First-principles data

Within rVV10, ordered MoS₁.₇₅Te₀.₂₅ (#156) is found to have a G_VRH of 34.33 GPa, an E_VRH of 85.29 GPa, a single-crystal elastic constant C11 of 191.6 GPa, a single-crystal elastic constant C12 of 48.81 GPa, a single-crystal elastic constant C13 of 13.76 GPa and a single-crystal elastic constant C33 of 56.81 GPa.
Within SevenNet-0+D3(BJ) (machine-learned potential), MgSbSe3 (R-3) is found to have a G_VRH of 9.47 GPa, an E_VRH of 25.15 GPa, a single-crystal elastic constant C11 of 55.95 GPa, a single-crystal elastic constant C12 of 28.08 GPa, a single-crystal elastic constant C13 of 17.10 GPa and a single-crystal elastic constant C33 of 20.74 GPa.
intermetallic Zr₈Zn₂GaPd (#89) was studied in PET-OMat-S (machine-learned potential), where its G_VRH equals 24.49 GPa, its E_VRH equals 67.79 GPa, its single-crystal elastic constant C11 equals 135.4 GPa, its single-crystal elastic constant C12 equals 74.11 GPa, its single-crystal elastic constant C13 equals 79.12 GPa and its single-crystal elastic constant C33 equals 141.0 GPa.
dihafnium silicide (#62) was studied in SevenNet-0 (machine-learned potential), where its G_VRH equals 37.07 GPa, its E_VRH equals 102.0 GPa, its energy relative to the I4/mcm phase equals 78.30 meV per atom, its Poisson's ratio (Voigt–Reuss–Hill average) equals 0.376, its polycrystalline P-wave velocity equals 4.090 km s⁻¹ and its shear sound speed (polycrystalline) equals 1.823 km s⁻¹.